Crystal  Symmetry  Case  Method  Remark  Result
Ga7AlAs8  F-43m  Re on Ga's site, an ordered alloy, on the 4a site with 4 As neighbours at a mean 2.46 Å  DD-RSH-CAM  -  nearest-neighbour Re–As distance, charge state +1 2.39 Å; off-centre displacement of the Re atom at charge +1 0.03 Å; nearest-neighbour Re–As distance, charge state 0 2.39 Å; off-centre displacement of the Re atom at charge 0 0.02 Å; nearest-neighbour Re–As distance, charge state -1 2.38 Å; off-centre displacement of the Re atom at charge -1 0.09 Å
amorphous In-Zn oxide (In:Zn = 2:1)  -  Zn atom (bonded to 3 O; to 4 O without the defect; 2.73 Å from the defect) at an O vacancy holding one H (charge +1; as H on metal; the missing O was bonded to 3 In and 1 Zn; nearest metals In at 2.3 Å, In at 2.4 Å, In at 2.4 Å, Zn at 2.7 Å and In at 2.9 Å)  DFT-r2SCAN  such values missed their lab check; a learned potential made the glass; the structure isn't a minimum in HSE06; includes a lasting rearrangement of the glass  nuclear quadrupole coupling constant C_Q of ⁶⁷Zn 53.6 MHz; EFG asymmetry parameter η 0.23
O vacancy near the interface of Hf0.5Zr0.5O2/SiO2 on Si(001)  -  0.6 Å into the amorphous SiO2 from interface 2, the first interface of SiO2 with Hf0.5Zr0.5O2, at a site bonded to 2 Si  DFT-HSE06  one site in one model; the carrier is trapped on other atoms nearby  net spin polarization N↑ − N↓ in charge state +1 1 Bohr magnetons; shortest distance between Si atoms on opposite sides of the vacancy, charge state +1 4.28 Å; maximum Hirshfeld spin moment on a single atom (Zr), charge state +1 0.42 Bohr magnetons
amorphous In-Ga-Zn oxide (In:Ga:Zn = 2:1:2)  -  nearest metal to an H on metal at an O vacancy holding two H (charge 0)  LAK ΔSCF on r²SCAN geometries  not checked against measurements; a learned potential made the glass; most sites include a lasting rearrangement of the glass  avg. ΔBE(Zn 2p) (4 Zn sites, vs. mean Zn BE of the defect-free film) 0.36 eV; minimum Zn 2p core-level binding-energy shift over 4 Zn sites (relative to the Zn mean in the defect-free film) -0.22 eV; Eb(Zn 2p, highest of 4 Zn sites) − Eb(Zn 2p, defect-free film mean) 0.72 eV; 1-sigma scatter of the Zn 2p core-electron binding energy shift (ΔCEBE) across 4 sites where the atom concerned is zinc 0.43 eV
C96H54 model of a-C:H at 36 at% H  -  reaction C=C + HBr → C(Br)-CH of one molecule with one C=C bond, at one 1.34 Å bond picked as typical, with the attacked C bonded to 1 H and 2 C, and the double bond's other C to 3 C at angles of 113° and 127° to the bond  PBE0-D3(BJ) on r²SCAN+rVV10 geometries  the glass is a bond-switching model  computed Eg(Γ) before the molecule arrives 4.30 eV; computed supercell band gap at Γ with the unreacted molecule nearby 4.32 eV; computed zone-center band gap of the reacted supercell 4.38 eV
reaction SiH3CH3* → CH3* + SiH3* on Ni/Si-terminated NiSi(111) precovered with 1.9 (EtCp) per nm²  -  cell cross-section 1.54 nm^2  optB88-vdW//rev-vdW-DF2  not checked against measurements  reaction energy for separately adsorbed reactants and products -1.31 eV
surface reaction HCOOH(ads) → HCOO(ads) + H(ads) on Ir(111) precovered with 1.2 ethylcyclopentadienyl groups per nm²  -  cell cross-section 1.61 nm^2  r²SCAN+rVV10//rev-vdW-DF2  not checked against measurements  reaction energy for separately adsorbed reactants and products -0.80 eV
a-In–Ga–Zn–O with cation ratio In:Ga:Zn = 3:2:1  -  O atom (bonded to 2 In, 1 Ga and 1 Zn at 1.94 to 2.53 Å), non-defective cell, melt-quench realization 7  r²SCAN with semicore states  such values missed their lab check; a learned potential made the glass  ¹⁷O quadrupolar coupling constant C_Q 3.22 MHz